Calculated properties

tetragonal Mo2Nb2RhTa (I4mm), pressure: 4 GPa; r²SCAN; volumetric strain -1.671 %
tetragonal GeIn2Te (I-42d), (001) plane strained biaxially by +1.6%; vdW-DF-cx; mean atomic volume 33.8 Å³ per atom
tetragonal Al2FeMn (P4/mmm), (100) plane strained biaxially by +2%; HSE (remark: without LO-TO splitting); highest optical phonon frequency at Γ 309 cm^-1
rhombohedral lithium gallium telluride (R-3m); r²SCAN; formation energy -0.52 eV per atom
monoclinic CdHg3SSe2Te (Cm); PET-OMat-S (machine-learned potential); transverse wave speed cT in a polycrystalline solid 1.409 km s⁻¹; θD^el 150.1 K
hexagonal MnPd5 (P-62m); HSEsol (remark: not the ground state); net spin moment 0.99 μB/atom
orthorhombic P3Y2Zr (Fmmm); vdW-DF2; N(E) within ~0.4 eV of EF 0.323 states/eV per atom
monoclinic HfNiS4Zr (Cm); N12; formation energy -1.32 eV per atom
orthorhombic InO4W (Cmmm), (001) plane strained biaxially by +2%; r²SCAN; lattice parameter a 6.904 Å; b-axis lattice constant 7.137 Å; c-axis length 2.994 Å; density 8.164 g/cm3; average distance from each atom to its closest neighbor 1.989 Å; minimum first-shell coordination distance d_min of In 2.151 Å
IrCo3GeSi3 (R3); PET-OMat-S (machine-learned potential); formation energy -0.48 eV per atom
Ge5Si (P3m1), +1.6% uniaxial strain along [0001]; GGA-PBEsol; mean atomic volume 22.5 Å³ per atom
rhombohedral Cu4P3Rb (R-3m); HSE; mean atomic volume 18.2 Å³ per atom